First-principles data

We ran HSE06 on r2SCAN geometries on an O atom (bonded to 2 In and 2 Zn; 3.12 Å from the defect) at interstitial H (charge +1; as a hydroxyl; nearest metals Zn at 2.4 Å, Zn at 2.5 Å, Zn at 2.5 Å, In at 2.6 Å and Zn at 2.6 Å) in amorphous oxide of In and Zn in the atomic ratio 1:2 (remark: such values missed their lab check; a learned potential made the glass) and found that its electric quadrupole coupling constant C_Q of the O-17 nucleus is 1.62 MHz.

We ran harmonic transition-state theory on optB88-vdW//rev-vdW-DF2 on the reaction of adsorbed AlI3 with adsorbed CuI to form adsorbed AlI4 and an adsorbed copper atom on Al/Cu-terminated η2-CuAl(001), with cell axes ordered b < c < a (remark: the same calculation in rev-vdW-DF2 missed its lab check on barriers; only an estimate, as no saddle converged; further bonds break past the saddle) and found that its base-10 logarithm of the per-site forward rate constant in s⁻¹ at 200 °C and unit coverages is 2.0, its base-10 logarithm of the per-site forward rate constant in s⁻¹ at 300 °C and unit coverages is 3.9, its base-10 logarithm of the per-site forward rate constant in s⁻¹ at 400 °C and unit coverages is 5.3 and its base-10 logarithm of the per-site reverse rate constant in s⁻¹ at 300 °C and unit coverages is 6.7.

When a single Zn atom adsorbed at a close-packed step of Ag(100) is calculated with transition-state theory on RPBE with r2SCAN+rVV10's prefactor (remark: the same calculation in r2SCAN+rVV10 missed its lab check on barriers; the prefactor is assumed, and may be tenfold off), the exchange rate per path for step descent at 25 °C is 1.6e+07 s⁻¹, the exchange rate per path for step descent at 100 °C is 2e+08 s⁻¹, the exchange rate per path for step descent at 250 °C is 3.5e+09 s⁻¹ and the exchange rate per path for step descent at 400 °C is 1.7e+10 s⁻¹.

We ran r2SCAN on HSE06 geometries on La on Zr's site next to Y on Zr's site in HfZrO4 in Pc (polar orthorhombic phase, Hf and Zr in alternate (001) planes, charge -1, spin 1/2, about C1 symmetry, nucleus: O with 1 Hf at 2.06 Å, 1 O at 2.12 Å, 1 Y at 2.23 Å and 1 La at 2.29 Å, with the most spin) (remark: this charge is never the stable one) and found that its ¹⁷O quadrupolar coupling constant CQ is -8.76 MHz and its net unpaired spin inside the atomic Voronoi polyhedron is 0.510 electrons.